Calculated properties

Formula	Space group	Case	Method	Result
I3 Li1 Mn1	C2/m	-	r²SCAN+U+rVV10	density 4.13 g/cm³; energy above competing phases 57 meV/atom
La3BiO6	I213	-	HSE06 hybrid DFT	theoretical least direct gap 3.88 eV; theoretical band gap with spin-orbit coupling 3.57 eV
Ga4 Sb2 Sn1 Te1	I4̄2m	Cd interstitial	the study of a defect (r²SCAN+rVV10, against HSE06's band edges)	defect's formation energy in mid-gap, under the growth that favours it 2.26 eV; interstitial's formation energy in mid-gap, from its element 2.06 eV
Ca2 Cd1 Sb2	Pnma	-	r2SCAN meta-GGA	shear modulus 23 GPa; Young's modulus 55 GPa
stibnite Sb2S3	Pnma	(100) surface	the study of adsorption in HSE06 (starting from r²SCAN+rVV10's structures)	adsorption energy of CO by HSE06 0.01 eV
Ir1 La3 Sn1	Pnma	(001) surface plane	r2SCAN meta-GGA	work function 2.42 eV
spinel magnesium scandium selenide	Fd3̄m	-	DD-r²SCANH with spin-orbit coupling	excess of the least direct gap over the band gap by DD-r2SCANH 0.00 eV
Cu2 Ge1 S1 Te2	Imm2	neutral Cu vacancy, Cu-rich	r2SCAN meta-GGA	defect formation energy 0.52 eV
Cd1 Cu1 Ga1 S3	Cc	carriers: holes	HSE06 with spin-orbit coupling where it matters, at 300 K	density-of-states mass of the holes in HSE06 1.27 mₑ
Co4Ir	I4/m	(121) surface	r2SCAN meta-GGA	surface energy 2.22 J/m²
Fe1 Ge1 Mn4	Cmmm	(131) surface plane, slab: large	r2SCAN meta-GGA	adsorption energy of H by r2SCAN -0.84 eV; adsorption energy of N by r2SCAN -1.63 eV; adsorption energy of H less that of N by r2SCAN 0.789 eV
ZrTi2S	Cmcm	-	r2SCAN meta-GGA	shear modulus 86 GPa; Young's modulus 216 GPa